DFT results

[r²SCAN] orthorhombic PtY₅Se₄ in Fmmm, No. 69, sulfur replacing selenium (S_Se) (site 1 of 2), 1 of 12 replaced: density of states within about 0.4 eV of the Fermi level = 0.522 states/eV per atom
[HSE06] low cristobalite (silica), (001) surface, 10.6-Å-thick slab: surface energy = 2.13 J/m² [experiment: SiO2 (phase not stated): mean surface energy 0.3 J/m²]
[LDA] rhombohedral Ga₂InLa₄ in R3̄m, No. 166, magnesium replacing indium (Mg_In), 1 of 4 replaced (remark: doubtful: it includes the strain energy of another functional's geometry): substitution energy = 0.58 eV
[HISS+SOC] BaPdSn3, (100) film, about 10 Å thick, with Pt for the outermost Pd: calculated band gap = 0.00 eV
[MS-PBEl] r-Al₂Ti, tin replacing titanium (Sn_Ti), 1 of 8 replaced (remark: doubtful: it includes the strain energy of another functional's geometry): substitution energy = 2.34 eV
[r²SCAN] hexagonal PbZnYb in P6₃mc, No. 186, (101̄0) surface, 12.2-Å-thick slab: mean distance to the nearest neighbour = 2.916 Å, distance between the film's outermost nuclei = 11.29 Å, shortest distance between two atoms = 2.814 Å
[BLYP] monoclinic Sn₄Ge₂S₃Te₃ in Pm, No. 6, neutral sulfur self-interstitial (Sᵢ), 24-atom supercell, referenced to the pure elements (remark: doubtful: it includes the strain energy of another functional's geometry): defect formation energy = 1.65 eV
[HSE06] orthorhombic Zn₄La₂MgSi₃ in C222, No. 21, aluminum replacing zinc (Al_Zn) (site 1 of 3), 1 of 12 replaced: substitution energy = 0.28 eV
[r2SCAN+SOC] tetragonal In₅Ti₂ in P4/mbm, No. 127, zirconium replacing titanium (Zr_Ti), 1 of 8 replaced (remark: doubtful: it includes the strain energy of another functional's geometry): substitution energy = -0.37 eV
[r²SCAN] monoclinic Cr₂MnAg₂S₆ in C2/m, No. 12, (010) surface, 5.1-Å-thick slab (remark: doubtful: the run may have ended in a false, metastable or unconverged electronic or spin state): electron affinity = 5.03 eV
[r²SCAN] orthorhombic Al₄Cu₃PdLa₂ in C222, No. 21, iron replacing copper (Fe_Cu) (4-fold site), 1 of 9 replaced (remark: doubtful: it includes the strain energy of another functional's geometry): substitution energy = 0.92 eV
[MS0] trigonal MnNaCs₂H₆ in P3̄m1, No. 164, (112̄0) surface, 6.2-Å-thick slab: ionization potential = 2.20 eV